r²SCAN predicts that Zr₄Ru₂Rh [R3̄m, #166] has a n(Zr 4d) per atom summed over filled states of 2.9, a Zr 4d-band center vs. EF (occupied states) of -2.44 eV, a n(Ru 4d) per atom summed over filled states of 7.4, a Ru 4d-band center vs. EF (occupied states) of -2.65 eV, a n(Rh 4d) per atom summed over filled states of 8.3 and a Rh 4d-band center vs. EF (occupied states) of -3.23 eV.

r2SCAN+rVV10 predicts that C₇H₁₆AgN₃O₄ [P1̄, #2] has a n(N 2p) per atom summed over filled states of 3.3, a barycentre of the filled part of the N 2p band referenced to the valence band edge Ev of -5.79 eV, a n(H 1s) per atom summed over filled states of 0.7 and a barycentre of the filled part of the H 1s band referenced to the valence band edge Ev of -5.35 eV.

r2SCAN+rVV10 predicts that K₂PbZn₂S₄ [C2/m, #12] has a n(K 3p) per atom summed over filled states of 6.0, a barycentre of the filled part of the K 3p band referenced to the valence band edge Ev of -13.98 eV, a n(Pb 6s) per atom summed over filled states of 2.0, a barycentre of the filled part of the Pb 6s band referenced to the valence band edge Ev of -6.89 eV, a n(Pb 6p) per atom summed over filled states of 1.6 and a n(Zn 3d) per atom summed over filled states of 10.

r²SCAN predicts that Tl2Ag2US4 [C2/m] has a n(Tl 6s) per atom summed over filled states of 1.9, a barycentre of the filled part of the Tl 6s band referenced to the valence band edge Ev of -5.11 eV, a n(Tl 6p) per atom summed over filled states of 0.9, a n(Ag 4d) per atom summed over filled states of 9.8, a barycentre of the filled part of the Ag 4d band referenced to the valence band edge Ev of -4.30 eV and a n(U 6d) per atom summed over filled states of 2.3.

r2SCAN+rVV10 gives CaGa2Sb2 [R-3m] a n(Ga 4s) per atom summed over filled states of 1.1, a Ga 4s-band center vs. EF (occupied states) of -7.38 eV, a n(Ga 4p) per atom summed over filled states of 2.0, a n(Sb 5s) per atom summed over filled states of 1.5, a Sb 5s-band center vs. EF (occupied states) of -10.08 eV and a n(Sb 5p) per atom summed over filled states of 3.9.

r2SCAN+rVV10 predicts that Na₃CaEu₂BiSb₂ [Amm2, #38] has a n(Eu 5d) per atom summed over filled states of 1.4, a n(Eu 4f) per atom summed over filled states of 7.0, a barycentre of the filled part of the Eu 4f band referenced to the valence band edge Ev of -0.21 eV, a n(Bi 6s) per atom summed over filled states of 1.7, a barycentre of the filled part of the Bi 6s band referenced to the valence band edge Ev of -10.74 eV and a n(Bi 6p) per atom summed over filled states of 4.5.

r²SCAN predicts that Sr₃Ru₄Sn₄ [I4̄3m, #217] has a n(Ru 4d) per atom summed over filled states of 7.6, a Ru 4d-band center vs. EF (occupied states) of -2.08 eV, a n(Sn 5s) per atom summed over filled states of 1.5, a Sn 5s-band center vs. EF (occupied states) of -7.70 eV, a n(Sn 5p) per atom summed over filled states of 3.1 and a Sn 5p-band center vs. EF (occupied states) of -2.55 eV.

r2SCAN+U predicts that Mg30CoMnO32 [P4/mmm] has a n(Co 3d) per atom summed over filled states of 7.2, a barycentre of the filled part of the Co 3d band referenced to the valence band edge Ev of -3.31 eV, a n(Mn 3d) per atom summed over filled states of 5.2, a barycentre of the filled part of the Mn 3d band referenced to the valence band edge Ev of -2.51 eV, a n(O 2p) per atom summed over filled states of 5.5 and a barycentre of the filled part of the O 2p band referenced to the valence band edge Ev of -3.74 eV.

r²SCAN gives PrBi₂O₄Br [P4/mmm, #123] a n(Pr 5d) per atom summed over filled states of 1.1, a barycentre of the filled part of the Pr 5d band referenced to the valence band edge Ev of -2.72 eV, a n(Bi 6s) per atom summed over filled states of 1.8, a barycentre of the filled part of the Bi 6s band referenced to the valence band edge Ev of -8.35 eV, a n(Bi 6p) per atom summed over filled states of 1.4 and a barycentre of the filled part of the Bi 6p band referenced to the valence band edge Ev of -3.29 eV.

r2SCAN+rVV10 predicts that La₆RuIr₂Br₃ [C2/m, #12] has a n(Ir 5d) per atom summed over filled states of 8.0, an Ir 5d-band center vs. EF (occupied states) of -2.71 eV, a n(Br 4p) per atom summed over filled states of 5.4 and a Br 4p-band center vs. EF (occupied states) of -5.50 eV.

r2SCAN+rVV10 predicts that Sr₃LaY₃Te₈ [R3̄m, #166] has a n(La 5d) per atom summed over filled states of 2.0, a n(La 4f) per atom summed over filled states of 0.2, a La 4f-band center vs. EF (occupied states) of -2.70 eV, a n(Y 4d) per atom summed over filled states of 2.0, a n(Te 5s) per atom summed over filled states of 1.7 and a Te 5s-band center vs. EF (occupied states) of -12.06 eV.

r2SCAN+rVV10 gives C₁₂H₁₅ClN₄O₇ [P1̄, #2] a n(N 2p) per atom summed over filled states of 3.8, a barycentre of the filled part of the N 2p band referenced to the valence band edge Ev of -5.17 eV, a n(Cl 3p) per atom summed over filled states of 5.0 and a barycentre of the filled part of the Cl 3p band referenced to the valence band edge Ev of -3.20 eV.

r²SCAN gives Fe₂Ni [Cmcm, #63] a n(Fe 3d) per atom summed over filled states of 6.7, a Fe 3d-band center vs. EF (occupied states) of -3.07 eV, a n(Ni 3d) per atom summed over filled states of 8.8 and a Ni 3d-band center vs. EF (occupied states) of -2.77 eV.

r²SCAN predicts that Ca₂YSbO₆ [R3, #146] has a n(O 2p) per atom summed over filled states of 5.1 and a barycentre of the filled part of the O 2p band referenced to the valence band edge Ev of -1.46 eV.

r²SCAN gives CaRh6Ge3Sb [P-6m2] a n(Sb 5s) per atom summed over filled states of 1.4, a Sb 5s-band center vs. EF (occupied states) of -10.97 eV, a n(Sb 5p) per atom summed over filled states of 3.1 and a Sb 5p-band center vs. EF (occupied states) of -5.04 eV.

r²SCAN gives Co₃Ga₂Ge₂ [Immm, #71] a n(Co 3d) per atom summed over filled states of 8.0, a Co 3d-band center vs. EF (occupied states) of -1.98 eV, a n(Ga 4s) per atom summed over filled states of 1.1, a Ga 4s-band center vs. EF (occupied states) of -7.57 eV, a n(Ga 4p) per atom summed over filled states of 2.2 and a Ga 4p-band center vs. EF (occupied states) of -4.73 eV.